Simulation summary

1. gaseous Ag(NH3), name: amminesilver: ωB97X-D3(BJ) Hirshfeld partial charge on silver -0.13 e, q_Hirshfeld(NH3) 0.13 e, Hirshfeld ρs(Ag) 0.92, net Hirshfeld spin of the NH3 fragment 0.08
2. gaseous AgBr⁺, doublet, cation of: silver monobromide: ωB97X-D3(BJ) Hirshfeld partial charge on silver 0.71 e, Hirshfeld partial charge on bromine 0.29 e, Hirshfeld ρs(Ag) 0.04, Hirshfeld ρs(Br) 0.96